## VSe [Cmcm, no. 63], Ta_V center, site fraction 1/16
PBEsol0 results
computed widest gap near the Fermi level: 2.008 eV
computed gap between filled and empty levels: 2.008 eV
net spin moment of the cell: 0.000 μB
largest spin moment on one atom: 2.611 μB

## Cd5Se2STe2 [Imm2]
LMBJ results
mean electron effective mass: 0.17 m_e

## Cs4SrSn3Se9 [R3], neutral O interstitial, 34-atom cell
DSH results
computed widest gap near the Fermi level: 3.445 eV
computed gap between filled and empty levels: 3.445 eV

## chalcopyrite-type CuPN₂, Al_Cu center, site fraction 1/8
r2SCAN results
lattice constant a: 4.485 Å
lattice constant c: 7.673 Å
mean distance from the doped site to its 4 nearest neighbours: 1.896 Å
change in volume per atom: 1.117 %

## Al₂BP₂As [P3m1, no. 156], (11-20)-oriented surface, d_slab = 9.2 Å
HSE06 results
computed band gap: 1.19 eV

## HfZrAl₄ [F-43m, no. 216], neutral V_Zr center, 24-site supercell, all Δμ = 0 relative to the elemental phases
MACE-MPA-0 (machine-learned potential) results
formation energy: 2.97 eV

## A15 V₃Pd, In_V center, site fraction 1/24
r2SCAN results
substitution energy: 0.30 eV

## SrRh₂As₂ [I4/mmm, no. 139], (100)-oriented surface, d_slab = 6.0 Å
r2SCAN results
density of states within about 0.2 eV of the Fermi level: 0.654 states/eV per atom

## Ir [I4/mmm]
vdW-DF-cx results
density of states within about 0.4 eV of the Fermi level: 0.976 states/eV per atom

## Cs₂Au₂SnS₄ [Fddd, no. 70], neutral V_Au center, 36-site supercell, all Δμ = 0 relative to the elemental phases
PET-OMat-S (machine-learned potential) results
formation energy: 0.96 eV

## Cd2SnGeAs4 [I-42m], neutral Cd-on-Sn antisite, 32-atom cell, from the pure elements
r2SCAN results
formation energy: 0.71 eV

## YCr₂O₆ [P-31m, no. 162], (10-11)-oriented surface, d_slab = 12.7 Å
HSE06 results
computed band gap: 1.56 eV

## CaCu₂O₃ [Pmmn, no. 59], Sr_Ca center, site fraction 1/8
PBEsol results
substitution energy: 0.35 eV

## W₂Mo₁₃ [P-1, no. 2], (001)-oriented surface, d_slab = 12.8 Å
PBEsol results
remark: doubtful: a label or description may not fit the structure that was computed
density of states within about 0.2 eV of the Fermi level: 0.723 states/eV per atom

## Zn₂SSe [Pmm2, no. 25]
HSE06 results
computed widest gap near the Fermi level: 2.780 eV
computed gap between filled and empty levels: 2.780 eV

## GdRuO₄ [P2₁/c, no. 14], (001)-oriented surface, d_slab = 10.8 Å
MS-B86bl results
remark: not the ground state; doubtful
electron affinity: 4.29 eV

## Sr₄PSe₂ [Cmcm, no. 63], S_P center, site fraction 1/6
TM results
density of states within about 0.4 eV of the Fermi level: 0.470 states/eV per atom

## ZrPd₉Sb₂ [P4/mmm, no. 123], neutral Zr_Sb center, 24-site supercell, all Δμ = 0 relative to the elemental phases
PET-OMat-S (machine-learned potential) results
formation energy: -1.53 eV

## Pd5Ag, (010) film, about 12 Å thick, with Au for the outermost Pd
HSE06 results
computed band gap: 0.00 eV

## rocksalt InTe, Au_In center, site fraction 1/16
r2SCAN results
density of states within about 0.4 eV of the Fermi level: 0.391 states/eV per atom

## Au₂Cu₈Si [C2/m, no. 12], (100)-oriented surface, d_slab = 19.0 Å
PBEsol results
remark: doubtful
density of states within about 0.2 eV of the Fermi level: 0.301 states/eV per atom

## ScRu₃Sn₂ [P-3m1, no. 164], neutral V_Sn center (site 2 of 3), 36-site supercell, all Δμ = 0 relative to the elemental phases
SCAN results
remark: doubtful: it includes the strain energy of another functional's geometry
formation energy: 3.55 eV

## Ni₂GaGe₂ [Pmmn, no. 59], (100)-oriented surface, d_slab = 4.0 Å
PBEsol results
density of states within about 0.2 eV of the Fermi level: 0.577 states/eV per atom

## SrMgCu₂Ga₂ [C2/m, no. 12]
HSE06 results
density of states within about 0.4 eV of the Fermi level: 0.324 states/eV per atom